DFT results

We ran r2SCAN+rVV10 on the reaction O-[C3H9Si]* + LaCp3 → O-La(C5H5)2* + [C3H9Si]C5H5 (LaCp3 = tris(cyclopentadienyl)lanthanum) at a full inhibitor layer of (dimethylamino)trimethylsilane (bound by SiMe3(NMe2) + H* → SiC3H9* + C2H7N; 2.8 per nm²), less one molecule per cell, on a-SiO$_2$ (4.1 OH/nm²) (1.45 nm² cell) (remark: one patch of a glass that a learned potential made; the slab has a lower form) and found that its reacting Si···C separation at the transition state is 2.45 Å, its reacting La···O separation at the transition state is 2.79 Å, its reacting Si···O separation at the transition state is 2.08 Å, its shortest reacting La–C distance at the TS (of 5) is 2.90 Å and its reacting La-C distance at the transition state, longest of 5 is 3.07 Å.
We ran r2SCAN+rVV10 on the reaction SiH3(nBu) → SiH2(nBu)* + H* (with one of the surface's OH pulled off it and onto the Si in the product's settled form, so that the unit has no bond to the surface; SiH3(nBu) = butylsilane) on a-HfO$_2$ (6.7 OH/nm²) (1.19 nm² cell) (remark: this method missed its lab check on barriers; one patch of a glass that a learned potential made) and found that its activation energy from the adsorbed state is 0.96 eV and its saddle-point energy relative to the isolated reactants is 0.12 eV.
When the reaction MoCl5 → MoCl4* + Cl* at a full inhibitor layer of isopropanol (bound by iPrOH → C3H7O* + ½ H2; 5.0 per nm²) on pristine TiN(100) (1.78 nm² cell) is calculated with optB88-vdW//r2SCAN+rVV10 (remark: not checked against measurements; from a constrained structure, not a true saddle; the adsorbed precursor is ionized, so this holds only at about one per cell), the activation energy from the adsorbed state is 0.46 eV.